Calculated properties

formula; system; method; remark; result
thermal ALD of NiSi on Ni/Si-terminated NiSi(010) (axes b < a < c) from Ni(CH2CHCH2)2, then SiH3Cl; doses: 10 Pa for 2 s then 100 Pa for 10 s, with 5 s purges; a mean-field microkinetic model on RPBE//rev-vdW-DF2 (worse than guessing on published processes); "this model missed its lab check; growth from the precursor alone may be false; the precursor already loosens a ligand as it lands; the model has no sink for the precursor's carbon, so any that stays limits growth; some by-products' volatility is assumed; saturation is unsure, as dense layers rebuild the surface; no growth of NiSi, with solid C favoured; that may be false, as this functional puts deposition too far uphill; the precursor alone deposits more if its residues can form a compound"; "net number of Ni atoms deposited per unit area per cycle at 200 °C 0.089 atoms/nm²; net number of Si atoms deposited per unit area per cycle at 200 °C 0.17 atoms/nm²"
thermal NiCp2/H2O2 ALD of Ni on Ni(111); doses: 10 Pa for 2 s then 100 Pa for 10 s, with 5 s purges; a mean-field microkinetic model on r2SCAN+rVV10//rev-vdW-DF2 (worse than guessing on published processes); "this model missed its lab check; the model has no sink for the precursor's carbon, so any that stays limits growth; self-limited growth"; "net number of Ni atoms deposited per unit area per cycle at 300 °C 2.1 atoms/nm²; net number of Ni atoms deposited per unit area per cycle at 400 °C 2.4 atoms/nm²"
thermal ALD of Ni2Si on Ni-terminated δ-Ni2Si(100) (axes b < a < c) from Ni(EtCp)2, then SiHCl3, then H2; doses: 10 Pa for 2 s then 100 Pa for 10 s then 100 Pa for 10 s, with 5 s purges; a mean-field microkinetic model on r2SCAN+rVV10//rev-vdW-DF2 (worse than guessing on published processes); "this model missed its lab check; growth from the precursor alone may be false; the model has no sink for the precursor's carbon, so any that stays limits growth; no growth of Ni2Si; that may be false, as this functional puts deposition too far uphill; not yet steady"; net number of Ni atoms deposited per unit area per cycle at 200 °C 0.093 atoms/nm²